Computed values

We ran DFT-r2SCAN on P on N's site in wurtzite GaN (P63mc) (remark: this charge state isn't settled) and found that its distance between P and its nearest neighbor N in the +2 charge state is 1.86 Å, its P dopant offset from the lattice site at q = +2 is 0.51 Å, its distance between P and its nearest neighbor Ga in the 0 charge state is 2.17 Å and its P dopant offset from the lattice site at q = 0 is 0.02 Å. When phosphorus in an interstitial position in monoclinic Al7BN8 (Cm) (ordered phase of the alloy) is calculated with DD-RSH-CAM, the distance between P and its nearest neighbor N in the +3 charge state is 1.66 Å, the distance between P and its nearest neighbor N in the +1 charge state is 1.76 Å, the distance between P and its nearest neighbor B in the 0 charge state is 1.82 Å, the distance between P and its nearest neighbor B in the -1 charge state is 1.84 Å and the distance between P and its nearest neighbor B in the -3 charge state is 1.95 Å.